Calculated properties

- cubic Rh in Fm-3m, (7 7 -1) face, unreconstructed, vicinal to (110): r²SCAN+rVV10 on rescaled PBEsol geometries (remark: not checked against measurements; run without spin, though a magnetic state lies lower) electron work function 4.70 eV